{"formula": "Ti5Si3(10-10)/NiB(010)", "xc": "r2SCAN+rVV10", "ideal work of separation [J m-2]": 3.94, "shortest nearest-neighbour distance across the interface [Å]": 2.33, "contact potential difference (CPD) [eV]": -1.49}
{"formula": "InGaP2(100) [zincblende (110)]/BAs(110)", "xc": "r2SCAN+rVV10", "ideal work of separation [J m-2]": 1.26, "shortest nearest-neighbour distance across the interface [Å]": 1.95, "interface dipole potential [eV]": 0.0179}
{"formula": "P-6m2 WC(11-20) on P-3m1 Ag2BaS2(0001), fit 2", "xc": "r2SCAN+rVV10", "remark": "this method failed a lab check: work of separation", "ideal work of separation [J m-2]": 1.81}
{"formula": "InGaAs2(100) [zincblende (110)]/Bi2Sn2O7(110)", "xc": "r2SCAN+rVV10", "ideal work of separation [J m-2]": 0.567, "shortest nearest-neighbour distance across the interface [Å]": 1.85, "interface dipole potential [eV]": -0.174}
{"formula": "YF3(111)–Al(001) interface", "xc": "r2SCAN+rVV10", "remark": "this method failed a lab check: a work of adhesion's change between two substrates", "ideal work of separation [J m-2]": 0.440, "effective work of adhesion min(W_sep, 2γ_metal) [J m-2]": 0.435, "contact angle θ [degrees]": 130}
{"formula": "YH2(111)/Ni3Ge(111)", "xc": "r2SCAN+rVV10", "ideal work of separation [J m-2]": 2.46, "shortest nearest-neighbour distance across the interface [Å]": 1.62, "contact potential difference (CPD) [eV]": -2.22}
{"formula": "Fm-3m TiN(100) on P63/mmc MnTe(10-10)", "xc": "r2SCAN+rVV10", "remark": "this method failed a lab check: work of separation", "ideal work of separation [J m-2]": 0.514}
{"formula": "PrOCl(001)/MoSe2(0001)", "xc": "r2SCAN+rVV10", "ideal work of separation [J m-2]": 0.254, "shortest nearest-neighbour distance across the interface [Å]": 3.56, "interface dipole potential [eV]": -0.0452}
{"formula": "Rb2PtS2(011)/AlAs(110)", "xc": "r2SCAN+rVV10", "ideal work of separation [J m-2]": 0.261, "shortest nearest-neighbour distance across the interface [Å]": 3.38, "interface dipole potential [eV]": -1.34}
{"formula": "F-43m BAs(110) on F-43m BeS(110)", "xc": "r2SCAN+rVV10", "ideal work of separation [J m-2]": 2.10, "shortest nearest-neighbour distance across the interface [Å]": 1.98, "interface dipole potential [eV]": 0.954}
{"formula": "Ir(100)/Co2Al9(001)", "xc": "r2SCAN+rVV10", "ideal work of separation [J m-2]": 6.69, "shortest nearest-neighbour distance across the interface [Å]": 2.51, "contact potential difference (CPD) [eV]": 1.59}
{"formula": "HgCdTe2(112) [zincblende (110)]/BeSe(110)", "xc": "r2SCAN+rVV10", "ideal work of separation [J m-2]": 0.168, "shortest nearest-neighbour distance across the interface [Å]": 2.59, "interface dipole potential [eV]": -0.356}
{"formula": "Cu(110)/Ca3SnO(110)", "xc": "r2SCAN+rVV10", "remark": "this method failed a lab check: work of separation", "ideal work of separation [J m-2]": 1.92}
{"formula": "I4/mmm Ca2ZnN2(001) on F-43m BN(100)", "xc": "r2SCAN+rVV10", "ideal work of separation [J m-2]": 4.53, "shortest nearest-neighbour distance across the interface [Å]": 1.46, "interface dipole potential [eV]": -4.34}
{"formula": "RhTe(10-10)/AlGaN2(100) [wurtzite (11-20)], lattice match 2", "xc": "r2SCAN+rVV10", "remark": "this method failed a lab check: work of separation", "ideal work of separation [J m-2]": 0.829}
{"formula": "P6/mmm TaB2(10-11) on P63/mmc Al5C3N(0001)", "xc": "r2SCAN+rVV10", "remark": "this method failed a lab check: work of separation", "ideal work of separation [J m-2]": 1.40}